Calculated properties

Cu2Si3B2S10 in No. 21 by DFT-r2SCAN → compression modulus 66 GPa
zinc fluorogermanate (ZnGeF6) in No. 225, start: r²SCAN, carriers: electrons by G0W0 from r2SCAN, with spin-orbit coupling where it matters, at 300 K → G0W0 electron density-of-states effective mass 0.48 m₀
CaCu3O4 in No. 223 by r2SCAN+U → r2SCAN+U BTE phonon MFP at 50% thermal conductivity accumulation at 300 K 57.9 nm, four-phonon scattering fraction for heat-carrying modes at 300 K from the Boltzmann transport equation with r2SCAN+U 4.0 %, relative increase in r²SCAN+U κph at T = 300 K with isotope scattering switched off 2.8 %
CaZrO2 in No. 194 by DFT-HSE06 → theoretical energy band gap 1.30 eV
RbKHfTaON3 in No. 160 by DFT-HSE06 → theoretical lowest direct bandgap 2.85 eV
AlCr12Rh7O48 in No. 146 by r2SCAN+U → volume per atom 14.5 Å³ per atom
TlSn2TeSe2 in No. 44 by DFT-r2SCAN → mass density 6.71 g cm⁻³, crystal binding energy relative to isolated atoms 3.00 eV/atom, Fermi-level density of states 0.237 per eV per atom
YAl2N3 in Cmc21 by an optimally tuned hybrid (PBE-based) → tuned short-range Fock exchange fraction α 25.2 %, ⟨r²⟩ − ⟨r⟩² of the Wannier function used for tuning 1.69 Å²
tetragonal thallium monosulfide in No. 140 by r2SCAN+rVV10 → ΔEf -0.33 eV/atom [experiment: formation enthalpy = -52.72 kJ/mol (298 K)]
MgAl2SiP4 in No. 82 by r2SCAN+rVV10 → compression modulus 87 GPa
LuNiZnGe2 in No. 119 by DFT-PBEsol → shear modulus 54 GPa, modulus of elasticity 141 GPa
CsCu3Se3 in Pm-3n by DFT-r2SCAN → theoretical energy band gap 0.00 eV
(112) D022-TiGa3 surface by DFT-r2SCAN → work function 4.14 eV
MgAl3 in No. 156 by DFT-r2SCAN → compression modulus 71 GPa
(213) ScMgAl2 surface in No. 139 by r2SCAN+rVV10 → work function 3.76 eV
Lu5TiPt6 in No. 38 by DFT-r2SCAN → volume per atom 19.9 Å³ per atom
SOF2 in Pmn21 by r2SCAN+rVV10 → ΔEf -1.64 eV/atom
Tm3S4 in No. 12 by DFT-r2SCAN (remark: 4f moments left out) → total magnetic moment per atom 0.00 Bohr magnetons per atom
Ga2Se5 in Pnnm by r2SCANh → theoretical energy band gap 1.84 eV
AlHf3S6 in No. 12 by r2SCAN+rVV10 → shear modulus 51 GPa, modulus of elasticity 120 GPa
RbSnCl3 in Pnma by DFT-HSE06 → theoretical lowest direct bandgap 4.12 eV
AgGaSn2P4 in No. 82 by DFT-r2SCAN → mass density 4.77 g cm⁻³, formation energy ΔEcp relative to the most competing phases 39 meV/atom, crystal binding energy relative to isolated atoms 3.36 eV/atom
FeCoP2 in No. 14 by DFT-r2SCAN → mass density 6.58 g cm⁻³, formation energy ΔEcp relative to the most competing phases -10 meV/atom, crystal binding energy relative to isolated atoms 4.53 eV/atom, Fermi-level density of states 0.14 per eV per atom
LiGa3SnP4 in P63mc by r2SCAN+rVV10 → total magnetic moment per atom 0.00 Bohr magnetons per atom